Formula, Symmetry, System, Method, Remark, Result
H2S on clean C54-TiSi2(001), -, "non-dissociative adsorption, θ = 0.64 nm⁻²", RPA@PBEsol//r2SCAN+rVV10, "not checked against measurements; the thin slab distorts; the surface is metastable, as it has a lower form; at best metastable, as a reacted form is lower in r2SCAN+rVV10", adsorption energy (negative if bound) -0.74 eV
(CH3)3CNH2* dissociation to CH3C(CH2)(CH3)NH2* and H* on the Ru(0001) surface with 1.9 preadsorbed EtCp ligands per nm², -, periodic surface cell of 1.59 square nanometres, harmonic transition-state theory on RPBE//rev-vdW-DF2, "any barrier to entering the layer is left out; may be too fast, as any rise to the separated fragments isn't counted", "log₁₀ of the reaction probability per gas-surface collision at 300 °C, without blocking by the layer -13.4"
amorphous In-Ga-Zn-O (In:Ga:Zn = 1:3:6), -, "Zn atom (bonded to 3 O; 2.74 Å from the defect) at an O vacancy (charge 0; the missing O was bonded to 4 Zn; nearest metals Zn at 1.6 Å, Zn at 1.7 Å, Zn at 1.8 Å, Zn at 1.9 Å and Zn at 2.7 Å)", LAK on r2SCAN geometries, such values missed their lab check; a learned potential made the glass, ⁶⁷Zn quadrupole coupling constant (C_Q) 46.3 MHz
α-cristobalite SiO2(101) with 4.9 single silanols per nm², -, "Cl atom (in Cl3GaHHfO2; bonded to Hf; one of 3 alike) of the adsorbed product of the step Ga-O-H* + HfCl4 → Ga-O-HfCl3* + HCl (earlier: GaMe3 binds at O-H and loses Me as CH4, then H2O replaces the grafted group's Me with OH, releasing CH4 (twice)), coverage 0.61 per nm²", r2SCAN ΔSCF on r2SCAN+rVV10 geometries, "its lab check passed, but had no case like this; the product may have lower forms", Cl 2p3/2 core-electron binding energy (CEBE) from the adsorbate-free substrate's vacuum level on a scale anchored to one measured line 204.34 eV
Mg/Hf co-substituted wurtzite AlN with cation-site fractions of 8.33% Mg and 8.33% Hf, -, "unstressed single-domain crystal, disorder represented by a single Al40Mg4Hf4N48 quasirandom cell", r2SCAN+rVV10, not checked against measurements, "piezoelectric tensor element e33 1.91 C/m2; piezoelectric tensor element e31 -0.67 C/m2; piezoelectric tensor element e15 -0.31 C/m2; e31,f -1.40 C/m2"
cubic yttrium oxide, -, "complex of an oxygen vacancy and an oxygen vacancy, charge +1, spin 1/2, about C2 symmetry, nucleus: Y with 4 O at 2.23 to 2.24 Å, with the most spin", HSE06, "hardly checked against measurements for such a metal; the orbital term is left out, and may be large; the isotropic part lacks core polarization", ⁸⁹Y isotropic hyperfine coupling constant 16.9 MHz; A_dip(⁸⁹Y) (A∥ = A_iso + 2A_dip) -6.27 MHz
isolated TiO2(112) slab of 6 cation layers cleaved from bulk anatase (I41/amd), -, "29 Å² surface cell, 3 H2O added to each of the top and bottom faces", r2SCAN on r2SCAN+rVV10 geometries, the same calculation in r2SCAN+rVV10 missed its lab check, "surface energy per unit area (mean of both faces, relative to the crystal and free H2O at 0 K) -0.6 J m-2; adsorption energy per H2O relative to the bare film (negative if favorable) -0.982 eV"
Si DB backed by three Si atoms near the Si(001)/Al2O3 interface, -, "0.5 Å into the Si from interface 2, the lower (001) face of Si against Al2O3, total charge 0, reaction: Si• + HF → Si-F + H", LC-ωPBE, "one path at one site in one model; the released atom ends up bonded, not free; an end point may not be fully relaxed; more than one step, with one saddle converged; not checked against measurements", saddle-point energy relative to the neutral dangling bond and HF at infinite separation 0.56 eV
RuAl(110) (clean surface), -, "surface Ru atom (bonded to 6 Al and 4 Ru, and to N of the adsorbate; 0.3 Å above the adsorbate-free surface's top heavy atom; one of 2 alike) beside intact adsorbed Ti(NMe2)4, surface coverage 1.00 nm⁻²", r2SCAN+rVV10, -, smallest bonded Ru–Al distance 2.57 Å; maximum bond distance r_max(Ru–Al) 2.75 Å; smallest bonded Ru–Ru distance 2.92 Å; maximum Ru–Ru bond length 3.17 Å; Ru–N bond length to the adsorbate 2.18 Å
free pair of neutral potassium and copper atoms, -, "stationary Cu atom bombarded by K at the stated lab energy, classical treatment, repulsive wall only, lowest state found", scalar-relativistic r2SCAN, not checked against measurements, nuclear stopping cross section per target atom at a projectile energy of 162 eV 242 eV Å²; nuclear stopping cross section per target atom at a projectile energy of 485 eV 430 eV Å²; nuclear stopping cross section per target atom at a projectile energy of 1615 eV 765 eV Å²; nuclear stopping cross section per target atom at a projectile energy of 4846 eV 1120 eV Å²
amorphous In-Ga-Zn-O (In:Ga:Zn = 1:1:4), -, "O atom (bonded to 1 Ga and 3 Zn at 1.86 to 2.09 Å), defect-free, melt-quenched sample 4", HSE06 on r2SCAN geometries, such values missed their lab check; a learned potential made the glass, electric quadrupole coupling constant C_Q of the O-17 nucleus -3.27 MHz
free pair of neutral scandium and lanthanum atoms, -, "lowest electronic state found, relative to the separated-atom limit", scalar-relativistic LDA, not checked against measurements, interaction potential at an internuclear distance of 1.3 Å 45.73 eV; interaction potential at an internuclear distance of 1.4 Å 29.56 eV; interaction potential at an internuclear distance of 1.5 Å 18.75 eV; interaction potential at an internuclear distance of 1.6 Å 11.40 eV; interaction potential at an internuclear distance of 1.8 Å 2.708 eV; interaction potential at an internuclear distance of 2 Å -1.219 eV
diamond-cubic germanium, -, "iridium substitutional, total spin moment of 1 μB in the 0 charge state and 0 μB in the -1 charge state", DD-r2SCAN + one-dimensional multiphonon theory with HSE06 coupling, "the spin is unsure; the carrier changes its orbital on the way; from an extrapolated curve; other routes probably dominate; such values missed their lab check badly, and real capture can be far faster", "σp (direct multiphonon, 300 K, q = -1) 1.9e-16 cm²"
hafnium disilicide, #63, "substitutional chlorine impurity at the silicon site, Si 4c site with nearest-neighbor Si at 2.39 Å", RPBE, not checked against measurements, "formation energy above that of the most favorable Cl site, at the Hf-rich extreme where the formation energy of a native defect falls to zero 0.08 eV; formation energy above that of the most favorable Cl site, at the Si-rich extreme where the formation energy of a native defect falls to zero 0.08 eV; formation energy above that of the most favorable Cl site, for chemical potentials at the middle of their allowed range 0.08 eV"
amorphous In-Ga-Zn-O (In:Ga:Zn = 10:1:1), -, "O atom (bonded to 4 In at 2.15 to 2.32 Å), defect-free, melt-quenched sample 4", HSE06 on r2SCAN geometries, such values missed their lab check; a learned potential made the glass, electric quadrupole coupling constant C_Q of the O-17 nucleus 4.89 MHz
β-Ga2O3, C2/m, "C on O's site next to a vacancy of O, charge +2, on the O site with 4 Ga at 1.87 to 2.08 Å and the O site with 3 Ga at 1.84 to 1.94 Å, atom: C with 1 O at 1.57 Å and 3 Ga at 1.94 to 2.00 Å, part of the defect", HSE06 ΔSCF on r2SCAN geometries, such values missed their lab check, C 1s core-level binding energy shift relative to interstitial C in charge state +4 -7.76 eV
gas-phase dissociation Zn(EtCp)2 → Zn(EtCp) + EtCp, -, -, ωB97M-V//ωB97X-D3(BJ), not checked against measurements, ΔE_diss(0 K) 2.55 eV
MgO(100) (clean surface), -, "surface Mg atom (bonded to 5 O, and to O of the adsorbate; level with the adsorbate-free surface's top heavy atom) beside intact adsorbed H2O, surface coverage 0.71 nm⁻²", r2SCAN+rVV10, -, smallest bonded Mg–O distance 2.06 Å; maximum bond distance r_max(Mg–O) 2.20 Å; Mg–O bond length to the adsorbate 2.19 Å
AuAl, P21/m, "Au-Al divacancy, cell with β = 92°", r2SCAN, this method missed its lab check on diffusion in compounds; a lower path may exist, "energy barrier for defect migration across (100) 0.97 eV; QD across (100), sum of formation and migration energies, stoichiometric crystal, 300 °C 2.32 eV; Em along b 0.42 eV; b-axis diffusion activation energy, E_f + Em, stoichiometric crystal at 300 °C 1.78 eV; energy barrier for defect migration across (001) 0.89 eV; QD across (001), sum of formation and migration energies, stoichiometric crystal, 300 °C 2.24 eV"
short-circuited capacitor of tetragonal P4mm BaTiO3(001) with VN(001) electrodes, -, "17 cation planes thick, ending in TiO2, rock-salt VN strained to fit the film, abrupt single-domain model", PBEsol with a finer k-mesh on r2SCAN+rVV10 geometries, "the same calculation in HSE06 missed its lab check; carriers spilled into the film in r2SCAN+rVV10, so barriers and fields reflect a pinned band edge, not the interface", φBn at the interface where P points from the electrode into the film -0.06 eV; n-type SBH (polarization into the interface) -0.17 eV; Schottky barrier for holes ΦBp (P away from the contact) 1.88 eV; hole Schottky barrier height with polarization pointing toward the interface 1.99 eV
"fourth transition state in the aqueous cleavage of the In-O bond of In(OH)2(H2O)-OZn(OH)(H2O)2 (a cluster model of an oxide of In, Ga, Zn or Sn, such as IGZO or ITO) by HF2⁻", -, "3 further explicit waters, etchant at 1 mol/L, a path on which the metal first binds the new group; at this point: In-O breaks", ωB97M-V/SMD//B3LYP-D4, -, In(central)–O(leaving) Wiberg index 0.05; IAO partial charge of the central In 1.60 e; IAO partial charge of the leaving oxygen atom -0.86 e
the gas-phase oxygen transfer Rh(acac)(CO) + N2O → RhO(acac)(CO) + N2, -, acac: acetylacetonate, transition-state theory with Eckart tunneling on ωB97M-V//ωB97X-D3(BJ), "this method missed its lab check on rates; spin-contaminated; needs a change of spin, so may be far slower", singlet-channel log₁₀[k∞(100 °C)/(cm³ molecule⁻¹ s⁻¹)] -21.4; singlet-channel log₁₀[k∞(200 °C)/(cm³ molecule⁻¹ s⁻¹)] -19.7; singlet-channel log₁₀[k∞(300 °C)/(cm³ molecule⁻¹ s⁻¹)] -18.6; singlet-channel log₁₀[k∞(400 °C)/(cm³ molecule⁻¹ s⁻¹)] -17.8
amorphous oxide of In and Zn in the atomic ratio 5:1, -, "In atom (bonded to 5 O; to 4 O without the defect; 3.18 Å from the defect) at interstitial H (charge -1; as H on metal; nearest metals In at 1.9 Å, In at 2.3 Å, Zn at 2.6 Å, Zn at 2.9 Å and In at 3.2 Å)", r2SCAN, "not checked against measurements; a learned potential made the glass; usually not the lowest form at this charge; without the cell's charged background, about 0.2 eV higher per unit of positive charge; with the core hole its sign may differ", "In 1s binding energy shift without final-state effects, relative to the In average in the defect-free film -0.03 eV; initial-state chemical shift of the In 1s XPS binding energy from the same atom's defect-free value 0.07 eV"
non-crystalline HfO2 with 6.7 surface OH groups per square nanometer, -, "reaction O-H* + Hf(OtBu)4 → O-Hf(OtBu)3* + tBuOH (Hf(OtBu)4 = tetrakis(tert-butoxo)hafnium) at a full inhibitor layer of acetylacetone (enol) (bound by Hacac + OH* → C5H7O2* + H2O; 3.3 per nm²), 1.19 nm² periodic slab model", HSE06-D3(BJ)//r2SCAN+rVV10, "not checked against measurements; crowded by its periodic images; from a constrained structure, not a true saddle; one patch of a glass that a learned potential made", activation energy Ea referenced to the adsorbed state 4.31 eV